DFT results

surface reaction CH3* + O* ⟶ CH2* + OH* on the Mo(321) slab | optB88-vdW//rev-vdW-DF2 (remark: the same calculation in rev-vdW-DF2 missed its lab check) | reaction barrier referenced to the separately adsorbed reactants 1.46 eV
reaction Ru(EtCp)(dmpd)* + O* → Ru(CH3C(CH)CHC(CH2)CH3)(EtCp)* + OH* on Ru(0001) precovered with 5.0 O per nm², 1.59 nm² cell, dmpd: 2,4-dimethylpentadienyl | optB88-vdW//rev-vdW-DF2 (remark: the same calculation in rev-vdW-DF2 missed its lab check on clean surfaces' barriers) | reaction barrier referenced to the separately adsorbed reactants 1.33 eV
surface reaction Rh(CH2CHCH2)* + O* ⟶ Rh(CH2CHCH)* + OH* on the Rh(111) slab | RPBE//rev-vdW-DF2 | reaction barrier referenced to the separately adsorbed reactants 1.65 eV
surface reaction CHC(O)O* + O* ⟶ CC(O)O* + OH* on the Ir(211) slab | r2SCAN+rVV10//rev-vdW-DF2 (remark: the same calculation in rev-vdW-DF2 missed its lab check) | reaction barrier referenced to the separately adsorbed reactants 1.73 eV